Q: What does PET-MAD-S 1.6+D3(BJ) (machine-learned potential) give for Hf₃PtS₈ (P3̄m1)?
A: The lowest ω_opt(Γ) (< 0 if imaginary) is 16.71 cm^-1.

Q: What does hybrid DFT (HSE06) give for Hf₃Pt (Pm3̄n)?
A: The lowest ω_opt(Γ) (< 0 if imaginary) is 76.38 cm^-1.

Task: estimate the MACE-MPA-0 (machine-learned potential) result for FeMg₂NPd (P4/mmm).
Answer: lowest ω_opt(Γ) (< 0 if imaginary) 85.11 cm^-1

Q: What does SevenNet-l3i5 (machine-learned potential) give for Co₄NiRu (C2/m)?
A: The lowest ω_opt(Γ) (< 0 if imaginary) is -74.71 cm^-1.

Task: estimate the DFT (PBEsol) result for ordered Mg₀.₆Hg₀.₄Te (I4̄m2).
Answer: lowest ω_opt(Γ) (< 0 if imaginary) 20.47 cm^-1

Task: estimate the DFT (PBEsol) result for B₄LaNb (P6/mmm).
Answer: lowest ω_opt(Γ) (< 0 if imaginary) 151.1 cm^-1

Task: estimate the SevenNet-0 (machine-learned potential) result for MoSiC2 (P-4m2).
Answer: lowest ω_opt(Γ) (< 0 if imaginary) 160.5 cm^-1

Task: estimate the EAM (force field) result for TaW6Al (P4/mmm).
Answer: lowest ω_opt(Γ) (< 0 if imaginary) 111.1 cm^-1

Q: What does DFT (PBEsol) give for Co₈Ru (I4/mmm)?
A: The lowest ω_opt(Γ) (< 0 if imaginary) is 155.2 cm^-1.

Q: What does DFT (PBEsol) give for B6P2AsSb3 (P3m1)?
A: The lowest ω_opt(Γ) (< 0 if imaginary) is 62.63 cm^-1.

Q: What does HSE06+D3(BJ) give for SbS2H (R3m)?
A: The lowest ω_opt(Γ) (< 0 if imaginary) is -81.25 cm^-1.

Task: estimate the MACE-MPA-0 (machine-learned potential) result for C₃LuN₆Y (R3).
Answer: lowest ω_opt(Γ) (< 0 if imaginary) 95.27 cm^-1

Task: estimate the MACE-MPA-0 (machine-learned potential) result for Cd₇Gd₃ (Cmmm).
Answer: lowest ω_opt(Γ) (< 0 if imaginary) 47.86 cm^-1

Task: estimate the EAM (force field) result for AgPt₅ (P6̄2m).
Answer: lowest ω_opt(Γ) (< 0 if imaginary) 67.60 cm^-1

Q: What does DFT (PBEsol) give for As₃RbZn₄ (P4/mmm) (remark: doubtful: differences from other cells or methods may come from unequal k-meshes, smearings or other settings)?
A: The lowest ω_opt(Γ) (< 0 if imaginary) is 10.91 cm^-1.

Q: What does SevenNet-l3i5 (machine-learned potential) give for AuCaNSr (Cmcm)?
A: The lowest ω_opt(Γ) (< 0 if imaginary) is 38.33 cm^-1.

Task: estimate the SOGGA11 result for Fe2CrMn (Fm-3m).
Answer: lowest ω_opt(Γ) (< 0 if imaginary) 193.4 cm^-1

Q: What does MACE-MPA-0+D3(BJ) (machine-learned potential) give for AgInSe₃Zn (Cm)?
A: The lowest ω_opt(Γ) (< 0 if imaginary) is 28.01 cm^-1.

Task: estimate the MACE-MPA-0 (machine-learned potential) result for Sr3RuO6 (C2/m).
Answer: lowest ω_opt(Γ) (< 0 if imaginary) 62.93 cm^-1

Q: What does hybrid DFT (HSE06) give for LaO₄W (Cmmm)?
A: The lowest ω_opt(Γ) (< 0 if imaginary) is -83.13 cm^-1.

Q: What does PET-OMat-S (machine-learned potential) give for Ti2Co2Ag (P4/mbm)?
A: The lowest ω_opt(Γ) (< 0 if imaginary) is 79.51 cm^-1.

Task: estimate the vdW-DF3-opt2 result for indium selenide bromide (P6₃mc).
Answer: lowest ω_opt(Γ) (< 0 if imaginary) 21.19 cm^-1

Q: What does DFT (r2SCAN) give for PtS (P42/mmc) (-0.75% biaxial strain in the (001) plane)?
A: The lowest ω_opt(Γ) (< 0 if imaginary) is 108.2 cm^-1.

Task: estimate the PET-OMat-S (machine-learned potential) result for Al₃As₃Ga₄P₄ (Imm2).
Answer: lowest ω_opt(Γ) (< 0 if imaginary) 52.49 cm^-1

Q: What does rVV10 give for C₁₀H₄F₂O₂Se (Pnma)?
A: The lowest ω_opt(Γ) (< 0 if imaginary) is 20.81 cm^-1.

Q: What does MACE-MPA-0 (machine-learned potential) give for AsCo₂MgP (I4mm)?
A: The lowest ω_opt(Γ) (< 0 if imaginary) is 104.5 cm^-1.

Q: What does MACE-MPA-0 (machine-learned potential) give for ordered Zr₀.₅Ti₀.₅S₁.₇₅Se₀.₂₅ (Cm)?
A: The lowest ω_opt(Γ) (< 0 if imaginary) is 39.10 cm^-1.

Task: estimate the DFT (PBEsol) result for Cu2CdZrTe4 (Aem2).
Answer: lowest ω_opt(Γ) (< 0 if imaginary) 12.83 cm^-1

Task: estimate the rVV10 result for C₁₃H₁₂N₂O₂ (P1̄) (at 1 GPa).
Answer: lowest ω_opt(Γ) (< 0 if imaginary) 56.36 cm^-1

Task: estimate the DFT (PBEsol) result for FePt₉V₂ (P4/mmm).
Answer: lowest ω_opt(Γ) (< 0 if imaginary) 67.55 cm^-1

Task: estimate the GFN1-xTB (tight binding) result for Pb₄Te₅Zn (C2/m).
Answer: lowest ω_opt(Γ) (< 0 if imaginary) 51.06 cm^-1

Task: estimate the SevenNet-l3i5 (machine-learned potential) result for Co₂NiW (I4̄m2).
Answer: lowest ω_opt(Γ) (< 0 if imaginary) 131.8 cm^-1